Calculated properties

| Compound | Case | Functional | Remark | Result |
|---|---|---|---|---|
| a 4-atom Mo cluster on bare GaN(10-10) | lowest form found, unreacted with the surface | rev-vdW-DF2 | the same calculation in r2SCAN+rVV10 missed its lab check; the intact adatom is only metastable; rests on an intact structure that is metastable against reacting with the surface | binding energy per atom relative to isolated adatoms (positive = bound) 1.33 eV; binding energy of one atom to the rest of the adsorbed cluster, relative to an isolated adatom (positive if bound) 1.93 eV |
| Re_2/β-Si3N4(10-10) with surface NH2 and NH densities of 4.5 and 4.5 nm⁻², respectively | lowest-energy isomer identified, without surface reaction | PBEsol | the same calculation in r2SCAN+rVV10 missed its lab check; may include a change of the surface itself; the flat form isn't level | binding energy per atom relative to isolated adatoms (positive = bound) 2.87 eV; binding energy of one atom to the rest of the adsorbed cluster, relative to an isolated adatom (positive if bound) 5.75 eV; energy per atom above the bulk-metal reference 5.24 eV; Eb/n relative to isolated gas-phase atoms (positive = bound) 3.55 eV |
| cluster of 2 indium atoms on an octahedrally coordinated (1T) PtSe2 monolayer | lowest-energy isomer identified, without surface reaction | PBEsol | the same calculation in r2SCAN+rVV10 missed its lab check | binding energy per atom relative to isolated adatoms (positive = bound) 0.02 eV; binding energy of one atom to the rest of the adsorbed cluster, relative to an isolated adatom (positive if bound) 0.03 eV; Eb/n relative to isolated gas-phase atoms (positive = bound) 1.91 eV |
| Mg_2 cluster on the clean InP(110) surface | lowest-energy isomer identified, without surface reaction | HSE06+D3(BJ)//r2SCAN+rVV10 | the same calculation in r2SCAN+rVV10 missed its lab check; the intact adatom is only metastable; the flat form isn't level | binding energy per atom relative to isolated adatoms (positive = bound) -0.22 eV; binding energy of one atom to the rest of the adsorbed cluster, relative to an isolated adatom (positive if bound) -0.44 eV |
| 2 Re atoms clustered on an α-cristobalite SiO2(101) surface having 4.9 single surface hydroxyls (one OH per Si) per nm² | lowest-energy isomer identified, without surface reaction | r2SCAN+rVV10 | this method missed its lab check; rests on an intact structure that is metastable against reacting with the surface | binding energy per atom relative to isolated adatoms (positive = bound) 1.80 eV; binding energy of one atom to the rest of the adsorbed cluster, relative to an isolated adatom (positive if bound) 3.60 eV; energy per atom above the bulk-metal reference 5.73 eV; Eb/n relative to isolated gas-phase atoms (positive = bound) 2.23 eV |
| Mn_4 cluster on the clean TiC(100) surface | lowest-energy isomer identified, without surface reaction | r2SCAN+rVV10 | this method missed its lab check | binding energy per atom relative to isolated adatoms (positive = bound) 0.80 eV; binding energy of one atom to the rest of the adsorbed cluster, relative to an isolated adatom (positive if bound) 1.19 eV; Eb/n relative to isolated gas-phase atoms (positive = bound) 2.77 eV; splitting energy into 2-atom + 2-atom adsorbed clusters 1.19 eV |
| supported Ni_3 cluster on θ-TaN(0001) terminated by a complete NH layer at the next N positions | lowest-energy isomer identified, without surface reaction | r2SCAN+rVV10 | this method missed its lab check; rests on an intact structure that is metastable against reacting with the surface; the program warned about an electronic state; the slab's magnetism may be an artefact; an idealized termination | binding energy per atom relative to isolated adatoms (positive = bound) 0.52 eV; energy per atom above the bulk-metal reference 1.68 eV; Eb/n relative to isolated gas-phase atoms (positive = bound) 3.16 eV |
| Al_4/Si(100)-p(2×2), clean, asymmetric dimers | lowest-energy isomer identified, without surface reaction | r2SCAN+rVV10 | this method missed its lab check | binding energy per atom relative to isolated adatoms (positive = bound) 0.53 eV; binding energy of one atom to the rest of the adsorbed cluster, relative to an isolated adatom (positive if bound) 0.25 eV; energy per atom above the bulk-metal reference -0.07 eV; splitting energy into 2-atom + 2-atom adsorbed clusters -0.47 eV |
| Sn_2/CoSi2(111) (bare, Si-Co-Si-terminated) | lowest-energy isomer identified, without surface reaction | r2SCAN+rVV10 | this method missed its lab check | binding energy per atom relative to isolated adatoms (positive = bound) -0.62 eV; binding energy of one atom to the rest of the adsorbed cluster, relative to an isolated adatom (positive if bound) -1.25 eV; Eb/n relative to isolated gas-phase atoms (positive = bound) 4.00 eV |
| cluster of 6 ruthenium atoms on the otherwise adsorbate-free (110) face of rutile TiO2 | lowest-energy isomer identified, without surface reaction | HSE06+D3(BJ)//r2SCAN+rVV10 | the same calculation in r2SCAN+rVV10 missed its lab check; the intact adatom is only metastable; depends on the slab's thickness | binding energy per atom relative to isolated adatoms (positive = bound) 1.39 eV |
| Pd2/4H-SiC(0001):H (one H on each top-layer Si) | most stable isomer identified, with any surface reaction | PBEsol | the same calculation in r2SCAN+rVV10 missed its lab check; it reacts with the surface, and a lower structure may well be missing | binding energy per atom relative to isolated adatoms (positive = bound) 0.44 eV; energy per atom above the bulk-metal reference 0.96 eV; Eb/n relative to isolated gas-phase atoms (positive = bound) 3.48 eV |
| Mn_5 on Ru(0001) with every fcc hollow filled by H | lowest-energy isomer identified, without surface reaction | r2SCAN+rVV10 | this method missed its lab check; a larger cell may hold a lower, longer shape; rests on an intact structure that is metastable against reacting with the surface | binding energy per atom relative to isolated adatoms (positive = bound) 0.39 eV; binding energy of one atom to the rest of the adsorbed cluster, relative to an isolated adatom (positive if bound) 0.52 eV; Eb/n relative to isolated gas-phase atoms (positive = bound) 3.01 eV; splitting energy into 3-atom + 2-atom adsorbed clusters 0.78 eV |
| Al_5 cluster on the clean RuO2(110) surface | lowest-energy isomer identified, without surface reaction | r2SCAN+rVV10 | this method missed its lab check; a larger cell may hold a lower, longer shape; rests on an intact structure that is metastable against reacting with the surface; the slab's magnetism may be an artefact; the flat form isn't level | binding energy per atom relative to isolated adatoms (positive = bound) 0.00 eV; binding energy of one atom to the rest of the adsorbed cluster, relative to an isolated adatom (positive if bound) 0.13 eV; energy per atom above the bulk-metal reference -1.21 eV; Eb/n relative to isolated gas-phase atoms (positive = bound) 4.95 eV; splitting energy into 3-atom + 2-atom adsorbed clusters -0.49 eV |
| supported Nb_2 cluster on W(110) with a half-monolayer (2×1) adlayer of O in 3-fold hollows | most stable isomer identified, with any surface reaction | PBEsol | the same calculation in r2SCAN+rVV10 missed its lab check; it reacts with the surface, and a lower structure may well be missing | binding energy per atom relative to isolated adatoms (positive = bound) 0.96 eV; energy per atom above the bulk-metal reference 0.27 eV |
| Re_5 cluster on the clean GaAs(110) surface | lowest-energy isomer identified, without surface reaction | r2SCAN+rVV10 | this method missed its lab check; rests on an intact structure that is metastable against reacting with the surface | binding energy per atom relative to isolated adatoms (positive = bound) 1.41 eV; energy per atom above the bulk-metal reference 2.73 eV; Eb/n relative to isolated gas-phase atoms (positive = bound) 5.23 eV; splitting energy into 3-atom + 2-atom adsorbed clusters 1.95 eV |
| Sb_4 on hydroxylated α-Al2O3(0001) (15.3 bridging OH nm⁻²) | lowest-energy isomer identified, without surface reaction | r2SCAN+rVV10 | this method missed its lab check | binding energy per atom relative to isolated adatoms (positive = bound) 1.98 eV; binding energy of one atom to the rest of the adsorbed cluster, relative to an isolated adatom (positive if bound) 3.09 eV; Eb/n relative to isolated gas-phase atoms (positive = bound) 2.43 eV; splitting energy into 2-atom + 2-atom adsorbed clusters 2.87 eV |